First-principles data

I4/mcm CuAl2(110) on I4/mmm SnF4(001) by r2SCAN+rVV10 (remark: this method failed a lab check: work of separation) → interfacial work of separation 2.05 J/m2
Tl(0001)/Mo-terminated CuAl2-type Mo2B(001) stack by r2SCAN+rVV10 → interfacial work of separation 2.11 J/m2, work of adhesion (limited to the metal's work of cohesion) 0.94 J/m2, Young–Dupré contact angle 0 deg, interlayer distance at the interface 2.50 Å
cubic CeO2(110) on a trigonal Si3N4(10-10) substrate by r2SCAN+rVV10 → interfacial work of separation 2.47 J/m2, smallest cross-interface atomic separation 1.61 Å, interfacial dipole -2.23 eV
cubic ZrB12(110) on a cubic Pd(110) substrate by r2SCAN+rVV10 → interfacial work of separation 3.98 J/m2, smallest cross-interface atomic separation 2.04 Å, work function difference (ZrB12 minus Pd) -0.50 eV
P-3m1 Sc2C(0001) on P63/mmc Ti(0001) by r2SCAN+rVV10 → interfacial work of separation 3.26 J/m2, smallest cross-interface atomic separation 2.93 Å, work function difference (Sc2C minus Ti) -0.46 eV
tetragonal Ir3Si(110) on a tetragonal MnPt(110) substrate by r2SCAN+rVV10 → interfacial work of separation 5.21 J/m2, smallest cross-interface atomic separation 2.54 Å, work function difference (Ir3Si minus MnPt) 0.76 eV
TiSi2(111) (Fddd) on a trigonal MgBe2N2(10-11) substrate by r2SCAN+rVV10 (remark: this method failed a lab check: work of separation) → interfacial work of separation 0.75 J/m2
rhombohedral AlF3(01-12) on an orthorhombic RuP2(010) substrate by r2SCAN+rVV10 → interfacial work of separation 0.88 J/m2, smallest cross-interface atomic separation 2.20 Å, interfacial dipole 1.39 eV
cubic BaSnO3(110) on a cubic ZrOS(110) substrate by r2SCAN+rVV10 → interfacial work of separation 1.77 J/m2, smallest cross-interface atomic separation 2.05 Å, interfacial dipole -0.86 eV
Cr(110) on Ti-ended Ti2SnC(0001) (211 MAX structure) by r2SCAN+rVV10 → interfacial work of separation 4.67 J/m2, work of adhesion (limited to the metal's work of cohesion) 4.67 J/m2, Young–Dupré contact angle 61 deg, interlayer distance at the interface 2.40 Å
AgMg(110) on TiSi2(010) (C54 structure) by r2SCAN+rVV10 → interfacial work of separation 1.94 J/m2, work of adhesion (limited to the metal's work of cohesion) 1.94 J/m2, Young–Dupré contact angle 39 deg, interlayer distance at the interface 1.94 Å
cubic LaPt2(110) on a cubic AlP(110) substrate by r2SCAN+rVV10 (remark: this method failed a lab check: work of separation) → interfacial work of separation 2.06 J/m2
Rh(111)/Ta-terminated ε-Fe2N-type Ta2N(0001) stack by r2SCAN+rVV10 (remark: this method failed its lab check) → interfacial work of separation 6.41 J/m2, work of adhesion (limited to the metal's work of cohesion) 5.34 J/m2, Young–Dupré contact angle 0 deg
orthorhombic PdSi(111) on a tetragonal Ni3P(101) substrate by r2SCAN+rVV10 → interfacial work of separation 3.36 J/m2, smallest cross-interface atomic separation 2.18 Å, work function difference (PdSi minus Ni3P) -0.14 eV
rhombohedral Al2O3(01-12) on a tetragonal MgSb2O6(101) substrate by r2SCAN+rVV10 → interfacial work of separation 1.53 J/m2, smallest cross-interface atomic separation 1.81 Å, interfacial dipole -0.66 eV
cubic RuAl(111) on a tetragonal Pt3Ge(101) substrate by r2SCAN+rVV10 → interfacial work of separation 4.36 J/m2, smallest cross-interface atomic separation 2.47 Å, work function difference (RuAl minus Pt3Ge) -0.75 eV
monoclinic Te2O5(10-1) on a hexagonal MoTe2(0001) substrate by r2SCAN+rVV10 → interfacial work of separation 0.31 J/m2, smallest cross-interface atomic separation 3.07 Å, interfacial dipole 0.51 eV
orthorhombic FeAs2(010) on a monoclinic LaVO4(010) substrate by r2SCAN+rVV10 → interfacial work of separation 0.73 J/m2, smallest cross-interface atomic separation 2.07 Å, interfacial dipole 0.49 eV
I4/mmm VNi3(101) on F-43m GaP(110) by r2SCAN+rVV10 (remark: this method failed a lab check: work of separation) → interfacial work of separation 3.47 J/m2
tetragonal BaAl2Te4(100) on a hexagonal CaAgP(10-10) substrate by r2SCAN+rVV10 → interfacial work of separation 1.01 J/m2, smallest cross-interface atomic separation 2.33 Å, interfacial dipole 0.58 eV
tetragonal Cu2HgSiTe4(001) on a cubic Mg2Ge(110) substrate by r2SCAN+rVV10 → interfacial work of separation 0.70 J/m2, smallest cross-interface atomic separation 2.36 Å, interfacial dipole 0.29 eV
rhombohedral HgIn(01-12) on a tetragonal Cu2CdSnTe4(103) substrate by r2SCAN+rVV10 (remark: this method failed a lab check: work of separation) → interfacial work of separation 0.73 J/m2
P3121 BaZnO2(01-12) on Pbam PbZrO3(001) by r2SCAN+rVV10 → interfacial work of separation 1.76 J/m2, smallest cross-interface atomic separation 1.98 Å, interfacial dipole -0.26 eV
P-6m2 NbN(10-10) on P4/nmm HfSiS(001) by r2SCAN+rVV10 → interfacial work of separation 0.43 J/m2, smallest cross-interface atomic separation 3.06 Å, work function difference (NbN minus HfSiS) 0.82 eV
trigonal Ni2In3(0001) on a cubic Nb3Au(111) substrate by r2SCAN+rVV10 → interfacial work of separation 3.33 J/m2, smallest cross-interface atomic separation 2.84 Å, work function difference (Ni2In3 minus Nb3Au) 0.27 eV
Mo(110)/B-type pentoxide-type Nb2O5(111) stack by r2SCAN+rVV10 (remark: this method failed a lab check: a work of adhesion's change between two substrates) → interfacial work of separation 1.96 J/m2, work of adhesion (limited to the metal's work of cohesion) 1.96 J/m2, Young–Dupré contact angle 115 deg
orthorhombic Co2Si(001) on a cubic RuSi(100) substrate by r2SCAN+rVV10 (remark: this method failed a lab check: work of separation) → interfacial work of separation 3.90 J/m2
cubic VRh3(100) on a tetragonal BaNb7O9(001) substrate by r2SCAN+rVV10 → interfacial work of separation 2.10 J/m2, smallest cross-interface atomic separation 2.09 Å, work function difference (VRh3 minus BaNb7O9) 2.01 eV
orthorhombic Rh2O3(010) on a cubic Gd2O3(110) substrate by r2SCAN+rVV10 → interfacial work of separation 1.99 J/m2, smallest cross-interface atomic separation 2.08 Å, interfacial dipole 2.12 eV
cubic CaTe(100) on a cubic NaBr(100) substrate by r2SCAN+rVV10 → interfacial work of separation 0.24 J/m2, smallest cross-interface atomic separation 3.14 Å, interfacial dipole 0.69 eV
rhombohedral Bi(0001) on an orthorhombic BaTiO3(010) substrate by r2SCAN+rVV10 (remark: this method failed a lab check: work of separation) → interfacial work of separation 0.36 J/m2
Pd(111)/Ga2O3(01−12) (corundum type) stack by r2SCAN+rVV10 (remark: this method failed a lab check: a work of adhesion's change between two substrates) → interfacial work of separation 1.61 J/m2, work of adhesion (limited to the metal's work of cohesion) 1.61 J/m2, Young–Dupré contact angle 98 deg